Calculated properties

formula & case & method & remark & shortest Mo-Si distance [Å] & shortest Mo-Co distance [Å] & Bader charge of the Mo solute [e] & expansion normal to the boundary, relative to the clean one [Å] \\
\hline
Mo substituting for Si at the Σ5 (310)[001] symmetric tilt grain boundary in fluorite CoSi2 & 1.12 solute atoms per nm² & r2SCAN & a lower structure may exist & 2.42 & 2.57 & 0.48 & -0.04 \\